DFT results

compound & symmetry & case & method & remark & work function [eV] \\
\hline
AlV$_{8}$Ge$_{2}$ & C2/m, #12 & (110) surface, 7.9 Å film & HISS & - & 3.91 \\
ZnPd$_{2}$LaMg & I-4m2, #119 & (100) surface, 6.0 Å film & DFT (r2SCAN) & doubtful & 3.66 \\
Pt2AuSn4 & R-3m & (10-11) surface, 11.3 Å film & hybrid DFT (HSE06) & doubtful & 4.39 \\
Ba2SrAu6 & P6/mmm & (10-10) surface, 14.3 Å film & HISS & - & 3.11 \\
ordered Sr$_{0.5}$Ca$_{0.5}$Ag & - & thin (110)-oriented layer, about 11 Å thick, with Y for the outermost Ca & DFT (PBEsol) & - & 2.84 \\
CuPd$_{2}$Ta & I4/mmm, #139 & (100) surface, 7.7 Å film & r2SCAN+SOC & - & 4.84 \\
TaHfGe & P4/nmm, #129 & (001) surface, 22.2 Å film & MGGAC & - & 2.84 \\
W$_{6}$V$_{5}$Ti & Immm, #71 & (001) surface, 19.5 Å film & optB88-vdW & - & 4.62 \\